First-principles data

We ran r2SCAN+rVV10 with HSE06 band edges on Ni_Si in ordered SiSe0.5S1.5 in #8 (in the growth that favours it most) and found that its formation energy with Fermi level in mid gap is 2.19 eV.

We ran r2SCAN+rVV10 with HSE06 band edges on F_O in Rb2(OH)Br in #11 (in the growth that favours it most) and found that its formation energy with Fermi level in mid gap is 1.81 eV.